compound; space group; case; theory; result
In2B2PAsSb2; Amm2; -; MACE-MPA-0 (machine-learned potential); "shear modulus (Hill average) 10.34 GPa; Young's modulus (Hill average) 28.80 GPa; Poisson's ratio (Hill average) 0.393; longitudinal speed of sound in a polycrystal 3.223 km/s; transverse speed of sound in a polycrystal 1.354 km/s; elastic Debye temperature 162.4 K"
MgNi5; Cmmm; -; SevenNet-0 (machine-learned potential); "shear modulus (Hill average) 55.10 GPa; Young's modulus (Hill average) 147.9 GPa; Poisson's ratio (Hill average) 0.342; longitudinal speed of sound in a polycrystal 5.508 km/s; transverse speed of sound in a polycrystal 2.697 km/s; elastic Debye temperature 398.3 K"
RaAs2O6; P-31m; -; PET-MAD-S 1.6 (machine-learned potential); "shear modulus (Hill average) 54.90 GPa; Young's modulus (Hill average) 140.6 GPa; elastic constant C11 225.8 GPa; elastic constant C12 80.49 GPa; elastic constant C13 60.98 GPa; elastic constant C33 137.3 GPa"
MgLu2SiO6; R-3; -; MACE-MPA-0 (machine-learned potential); "shear modulus (Hill average) 69.66 GPa; Young's modulus (Hill average) 172.8 GPa; elastic constant C11 271.8 GPa; elastic constant C12 88.97 GPa; elastic constant C13 15.64 GPa; elastic constant C33 229.9 GPa"
VHf2NbO8; Cmm2; -; PET-OMat-S (machine-learned potential); "shear modulus (Hill average) 83.03 GPa; Young's modulus (Hill average) 219.0 GPa; Poisson's ratio (Hill average) 0.319; longitudinal speed of sound in a polycrystal 6.613 km/s; transverse speed of sound in a polycrystal 3.412 km/s; elastic Debye temperature 494.0 K"
Sc4GeTe3; Pm-3m; Immm order with 50% unlike pairs; MACE-MPA-0 (machine-learned potential); "shear modulus (Hill average) 37.92 GPa; Young's modulus (Hill average) 94.40 GPa; highest zone-centre vibration of the computed cell 223.5 cm⁻¹; energy relative to the Cmmm order 77.14 meV/atom; Poisson's ratio (Hill average) 0.245; longitudinal speed of sound in a polycrystal 4.560 km/s"
MnAlSi; Pnma; -; DFT (PBEsol); "shear modulus (Hill average) 145.0 GPa; Young's modulus (Hill average) 345.2 GPa; Poisson's ratio (Hill average) 0.190; longitudinal speed of sound in a polycrystal 8.591 km/s; transverse speed of sound in a polycrystal 5.315 km/s"
HgGaSbSe; R3m; -; r2SCAN meta-GGA; "shear modulus (Hill average) 24.27 GPa; Young's modulus (Hill average) 62.77 GPa; elastic constant C11 83.90 GPa; elastic constant C12 31.23 GPa; elastic constant C13 30.52 GPa; elastic constant C33 104.2 GPa"
tin ditelluride; P63mc; -; r2SCAN+D3(BJ); "shear modulus (Hill average) 12.12 GPa; Young's modulus (Hill average) 32.23 GPa; elastic constant C11 72.46 GPa; elastic constant C12 32.66 GPa; elastic constant C13 22.09 GPa; elastic constant C33 27.71 GPa"
TaMnPd6; P4/mmm; -; PET-OMat-S (machine-learned potential); "shear modulus (Hill average) 80.27 GPa; Young's modulus (Hill average) 207.6 GPa; elastic constant C11 250.3 GPa; elastic constant C12 128.3 GPa; elastic constant C13 130.0 GPa; elastic constant C33 227.8 GPa"
V11Mn; Immm; -; PET-OMat-S (machine-learned potential); "shear modulus (Hill average) 19.76 GPa; Young's modulus (Hill average) 57.17 GPa; Poisson's ratio (Hill average) 0.447; longitudinal speed of sound in a polycrystal 5.623 km/s; transverse speed of sound in a polycrystal 1.746 km/s; elastic Debye temperature 251.0 K"
Ag2CoSnS4; I-4; -; DFT (PBEsol); "shear modulus (Hill average) 18.61 GPa; Young's modulus (Hill average) 51.24 GPa; highest zone-centre vibration of the computed cell 337.2 cm⁻¹; largest spin moment on one atom 1.900 μB; Poisson's ratio (Hill average) 0.377; longitudinal speed of sound in a polycrystal 4.317 km/s"